| Crystal | System | Theory | Remark | ΔE<sub>r</sub> (each adsorbed species calculated separately) [eV] |
|---|---|---|---|---|
| the reaction Al(acac)(CH3)* → Al(acac)* + CH3* on Rh(100) | acac: acetylacetonate | optB88-vdW//rev-vdW-DF2 | this method puts whole depositions too far uphill | 0.40 |